Calculated properties

- initially bare rutile TiO2(110), after replacing 1.7 O per nm² by 2 F each, 1.15 nm² cell: r2SCAN+rVV10 (remark: a rebuilt layer, which a real surface needn't reach; from a provisional projection; sensitive to the slab's thickness) arithmetic mean of the F-Ti ICOHP over added F atoms bonded to 1 Ti -6.49 eV, mean ICOBI per F–Ti bond, added F with 1 Ti neighbors 0.97
- bare TiN(100) following fluorine adsorption, 5.6 × 10¹⁴ cm⁻² F added, 0.71 nm^2 surface supercell: r2SCAN+rVV10 (remark: from a provisional projection) arithmetic mean of the F-Ti ICOHP over added F atoms bonded to 1 Ti -6.33 eV, mean ICOBI per F–Ti bond, added F with 1 Ti neighbors 0.91